Simulation summary

CdTe (F-43m), Al on Cd's site at the Te core of the Frank partial of interstitial type, Burgers vector 1/3⟨111⟩, line along ⟨110⟩, fault plane (111), lowest core structure found, one defect per 18.5 Å of line
functional: r²SCAN
Al nearest-neighbour distance at the dislocation core (q = +1): 2.59 Å
net atomic charge of Al at the dislocation core from Löwdin population analysis, charge state +1: 0.22 e
distance of the lowest-energy site from the dislocation core centre, charge state +1: 5.0 Å
ΔV/V (Voronoi) of its most favorable site in the clean core (q = +1): -8.4 %

SiC (silicon carbide) (F-43m), Al_i at the C-terminated core of the Lomer dislocation, Burgers vector 1/2⟨110⟩, line along ⟨110⟩, glide plane (001), core structure: 5/7 ring, one defect per 12.3 Å of line
functional: r²SCAN
remark: the crystal between the cell's cores is strongly sheared
nearest-neighbor distance of Al in bulk, q = +3: 1.89 Å
Löwdin atomic charge on Al in the bulk (q = +3): 0.89 e